Computed values

Crystal & Space group & Functional & Position of the strongest infrared absorption band [cm⁻¹] & Maximum IR mode intensity [km/mol] & ΣI_IR [km/mol] & Highest polar longitudinal optical phonon frequency [cm⁻¹] \\
\hline
AgBi4F13 & I-4, No. 82 & DFT-r2SCAN & 93 & 1252 & 6550 & 458 \\